crystal	symmetry	method	result
monoclinic PbPaVO5	C2/c, #15	r²SCAN	mean Pb Bader volume 23.3 Å3; mean Pa Bader volume 15.8 Å3; mean V Bader volume 9.8 Å3; mean O Bader volume 16.1 Å3
orthorhombic RbFe2Se3	Cmcm, #63	r²SCAN+rVV10	elastic tensor component C11 34.5 GPa; elastic tensor component C12 15.7 GPa; elastic tensor component C13 16.2 GPa; elastic tensor component C22 28.8 GPa; elastic tensor component C23 9.7 GPa; elastic tensor component C33 66.6 GPa